When tetrakis(ethylmethylamido)hafnium adsorbed on a full inhibitor layer of acetylacetone (enol) (bound by Hacac → C5H7O2* + ½ H2; 2.7 per nm²), less one molecule per cell, on clean copper (111) surface (lateral cell area: 1.48 nm²) is calculated with transition-state theory on r2SCAN+rVV10 (remark: not checked against measurements; with estimated vibrations), the activation energy for molecular desorption from the Arrhenius equation at 250 °C is 1.06 eV, the log10 of the desorption prefactor of the molecularly adsorbed species in s⁻¹ at 250 °C is 20.4, the 150 °C rate constant for desorption as the intact molecule, as log10(k/s⁻¹) is 7.8, the 250 °C rate constant for desorption as the intact molecule, as log10(k/s⁻¹) is 10.2 and the 350 °C rate constant for desorption as the intact molecule, as log10(k/s⁻¹) is 11.9.